Calculated properties

Task: estimate the PBEsol (partly with r2SCAN force constants) + T-matrix result for Cl on the C site in 3C-SiC [F-43m, cubic] (charge +3) (remark: not checked against measurements; the defect's scattering is probably a little low; a charged defect's resonance can depend on the cell's size; from a small supercell, whose images affect the defect strongly).
Answer: lowest resonant phonon-scattering frequency (sharp or broad, from the scattering phase shifts) 6.5 THz